DFT results

Q: What does DFT (PBEsol) give for In2AsP [P-4m2] (-1.2% biaxial strain in the (001) plane)?
A: The out-of-plane strain ε⊥ for the (001) orientation is 1.318 %.